| formula | space group | method | Debye temperature from elastic constants [K] |
|---|---|---|---|
| BaSrZrTiO6 | F-43m | GGA-PBEsol | 582.0 |
| W2TiSnS8 | C2/m | PET-OMAD-S (machine-learned potential) | 266.3 |
| SrCaSn2O6 | Fm-3m | GGA-PBE | 542.3 |
| ScGa2AlN4 | P2/m | GGA-PBEsol | 751.2 |
| RuRh | P4/mmm | r2SCAN meta-GGA | 547.2 |
| PdNiSi2 | Pmn21 | GGA-PBEsol | 449.1 |
| Ga3PAsSb | Cm | GGA-PBE | 317.7 |
| GaAlS3 | C2/m | GGA-PBEsol | 438.3 |
| MgZnSe2 | P63mc | AM05 | 246.1 |
| Cd4TeS3 | P-43m | GGA-PBEsol | 198.2 |
| CuAu-I-type Ga2SbAs | - | MACE-MPA-0 (machine-learned potential) | 254.1 |
| YSc2AlO6 | R3 | DFT-LDA | 641.2 |
| SnGe2O6 | C2 | DFT-LDA | 257.9 |
| Li2Ga2AlSn | Cm | PET-OMat-S (machine-learned potential) | 254.3 |
| Sc3AlN4 | Pm-3m | GGA-PBEsol | 941.2 |
| La2TaSbO8 | Cm | SevenNet-0 (machine-learned potential) | 404.0 |